DFT-HSE06 gives triclinic gallium orthotantalate (GaTaO4) in No. 1 a calculated Eg (direct) of 4.567 eV. rev-vdW-DF2 predicts that Ta2NbSbO10 in Pm (+4.5% biaxial strain in the (010) plane, other dimensions held) (remark: doubtful) has a conduction-band effective mass of 1.31 m0.